glassy LaAlO3, reaction Al-O + NH3 → Al-NH2 + H-O of one molecule with one Al-O bond, at one 1.76 Å bond picked as typical, with the attacked Al bonded to 4 O, and the leaving O to 2 Al and 1 La at angles of 120° and 134° to the bond, before the molecule comes by r2SCAN+rVV10 (remark: a learned potential made the glass) -> net Bader charge of the aluminum atom under attack 2.46 e, q_Bader(leaving O) -1.63 e
amorphous Al3O3N, reaction Al-O + NH3 → Al-NH2 + H-O of one molecule with one Al-O bond, at one 1.77 Å bond picked as typical, with the attacked Al bonded to 3 O and 1 N, and the leaving O to 3 Al at angles of 112° and 114° to the bond, in the product by r2SCAN+rVV10 (remark: a learned potential made the glass; other bonds change too; the attacked bond doesn't fully break) -> net Bader charge of the aluminum atom under attack 2.48 e, q_Bader(leaving O) -1.52 e, net atomic charge of the molecule's N from Bader analysis -1.71 e, QTAIM charge of the transferred H atom 0.63 e
glassy Al2SiO5, reaction Al-O + HBr → Al-Br + H-O of one molecule with one Al-O bond, at one 2.09 Å bond picked for a low transition state, with the attacked Al bonded to 5 O, and the leaving O to 1 Si and 2 Al at angles of 92° and 132° to the bond, in the product by r2SCAN+rVV10 (remark: a learned potential made the glass) -> net Bader charge of the aluminum atom under attack 2.49 e, q_Bader(leaving O) -1.52 e, net atomic charge of the molecule's Br from Bader analysis -0.73 e, QTAIM charge of the transferred H atom 0.62 e
glassy Zr2Al2O7, reaction Al-O + H2 → Al-H + H-O of one molecule with one Al-O bond, at one 1.81 Å bond picked for a low product, with the attacked Al bonded to 5 O, and the leaving O to 2 Al and 1 Zr at angles of 104° and 136° to the bond, in the product by r2SCAN+rVV10 (remark: a learned potential made the glass; other bonds change too; the attacked bond doesn't fully break) -> net Bader charge of the aluminum atom under attack 2.48 e, q_Bader(leaving O) -1.51 e, Bader charge of the molecule's attacking hydrogen -0.69 e, QTAIM charge of the transferred H atom 0.66 e